{"compound": "NiFeS4", "space_group": "P21/c", "method": "r²SCAN", "field gradient Vzz (Ni) [×10²¹ V/m²]": 2.09, "field gradient's asymmetry (Ni)": 0.65, "quadrupole coupling size (Ni) [MHz]": 8.18, "highest NQR line (Ni) [MHz]": 4.37, "field gradient Vzz (Fe) [×10²¹ V/m²]": -2.58, "field gradient's asymmetry (Fe)": 0.28}
{"compound": "KBr·H₂O", "space_group": "Pmma, orthorhombic", "method": "r2SCAN+rVV10", "field gradient Vzz (K) [×10²¹ V/m²]": -2.14, "field gradient's asymmetry (K)": 0.22, "quadrupole coupling size (K) [MHz]": 3.13, "highest NQR line (K) [MHz]": 1.57, "field gradient Vzz (O) [×10²¹ V/m²]": -14.2, "field gradient's asymmetry (O)": 0.82}
{"compound": "In₂GaBr₃", "space_group": "Immm, orthorhombic", "method": "r2SCAN+rVV10", "field gradient Vzz (In) [×10²¹ V/m²]": 1.17, "field gradient's asymmetry (In)": 0.85, "quadrupole coupling size (In) [MHz]": 21.9, "highest NQR line (In) [MHz]": 3.42, "field gradient Vzz (Ga) [×10²¹ V/m²]": 1.52, "field gradient's asymmetry (Ga)": 0.23}
{"compound": "CaGa₂Al", "space_group": "Pnma, orthorhombic", "method": "r²SCAN", "field gradient Vzz (Ca) [×10²¹ V/m²]": -0.35, "field gradient's asymmetry (Ca)": 0.91, "quadrupole coupling size (Ca) [MHz]": 0.344, "highest NQR line (Ca) [MHz]": 0.067, "field gradient Vzz (Al) [×10²¹ V/m²]": 1.18, "field gradient's asymmetry (Al)": 0.46}
{"compound": "LiEuO2", "space_group": "Pnma", "method": "r²SCAN", "field gradient Vzz (Li) [×10²¹ V/m²]": -0.28, "field gradient's asymmetry (Li)": 0.09, "quadrupole coupling size (Li) [MHz]": 0.268, "highest NQR line (Li) [MHz]": 0.134}
{"compound": "Ta₃RuRh₂", "space_group": "P4/mmm, tetragonal", "method": "r²SCAN", "field gradient Vzz (Ru) [×10²¹ V/m²]": 5.91, "field gradient's asymmetry (Ru)": 0.00, "quadrupole coupling size (Ru) [MHz]": 65.7, "highest NQR line (Ru) [MHz]": 19.7}
{"compound": "Ca7PoBr12", "space_group": "R-3", "method": "r2SCAN+rVV10", "field gradient Vzz (Po) [×10²¹ V/m²]": 0.20, "field gradient's asymmetry (Po)": 0.00}
{"compound": "TaNb₂Se₆", "space_group": "C2/m, monoclinic", "method": "r2SCAN+rVV10", "field gradient Vzz (Ta) [×10²¹ V/m²]": -16.8, "field gradient's asymmetry (Ta)": 0.21, "quadrupole coupling size (Ta) [MHz]": 1291, "highest NQR line (Ta) [MHz]": 275, "field gradient Vzz (Nb) [×10²¹ V/m²]": -6.96, "field gradient's asymmetry (Nb)": 0.30}
{"compound": "Ba₃ThTe₇", "space_group": "Imm2, orthorhombic", "method": "r2SCAN+rVV10", "field gradient Vzz (Th) [×10²¹ V/m²]": -8.94, "field gradient's asymmetry (Th)": 0.29, "quadrupole coupling size (Th) [MHz]": 672, "highest NQR line (Th) [MHz]": 198}
{"compound": "Sr₂CuAu₃Zn₄", "space_group": "P-4m2, tetragonal", "method": "r²SCAN", "field gradient Vzz (Sr) [×10²¹ V/m²]": 0.83, "field gradient's asymmetry (Sr)": 0.88, "quadrupole coupling size (Sr) [MHz]": 6.13, "highest NQR line (Sr) [MHz]": 0.955, "field gradient Vzz (Cu) [×10²¹ V/m²]": 3.53, "field gradient's asymmetry (Cu)": 0.00}
{"compound": "CsRb₃Cr₂O₈", "space_group": "P-3m1, trigonal", "method": "r²SCAN", "field gradient Vzz (Cs) [×10²¹ V/m²]": -19.8, "field gradient's asymmetry (Cs)": 0.00, "quadrupole coupling size (Cs) [MHz]": 1.64, "highest NQR line (Cs) [MHz]": 0.351, "field gradient Vzz (Cr) [×10²¹ V/m²]": -0.50, "field gradient's asymmetry (Cr)": 0.00}
{"compound": "KCoNpS3", "space_group": "P21/m", "method": "r²SCAN", "field gradient Vzz (K) [×10²¹ V/m²]": -0.78, "field gradient's asymmetry (K)": 0.05, "quadrupole coupling size (K) [MHz]": 1.14, "highest NQR line (K) [MHz]": 0.568, "field gradient Vzz (Co) [×10²¹ V/m²]": -3.26, "field gradient's asymmetry (Co)": 0.23}
{"compound": "Ba₂Cr₂Ti₄O₁₃", "space_group": "C2/m, monoclinic", "method": "r2SCAN+U", "field gradient Vzz (Ba) [×10²¹ V/m²]": 12.6, "field gradient's asymmetry (Ba)": 0.58, "quadrupole coupling size (Ba) [MHz]": 72.0, "highest NQR line (Ba) [MHz]": 38.0, "field gradient Vzz (Cr) [×10²¹ V/m²]": -0.83, "field gradient's asymmetry (Cr)": 0.59}
{"compound": "Ca₂AmSbO₆", "space_group": "Pc, monoclinic", "method": "r²SCAN", "field gradient Vzz (Sb) [×10²¹ V/m²]": -2.55, "field gradient's asymmetry (Sb)": 0.69, "quadrupole coupling size (Sb) [MHz]": 33.5, "highest NQR line (Sb) [MHz]": 9.35}
{"compound": "RbLuAs₂S₇", "space_group": "C2, monoclinic", "method": "r2SCAN+rVV10", "field gradient Vzz (Rb) [×10²¹ V/m²]": 2.69, "field gradient's asymmetry (Rb)": 0.49, "quadrupole coupling size (Rb) [MHz]": 8.70, "highest NQR line (Rb) [MHz]": 4.52, "field gradient Vzz (Lu) [×10²¹ V/m²]": -5.21, "field gradient's asymmetry (Lu)": 0.30}
{"compound": "CaHfZr₂N₄", "space_group": "Imma, orthorhombic", "method": "r²SCAN", "field gradient Vzz (Ca) [×10²¹ V/m²]": 0.96, "field gradient's asymmetry (Ca)": 0.13, "quadrupole coupling size (Ca) [MHz]": 0.950, "highest NQR line (Ca) [MHz]": 0.203, "field gradient Vzz (Hf) [×10²¹ V/m²]": -3.28, "field gradient's asymmetry (Hf)": 0.11}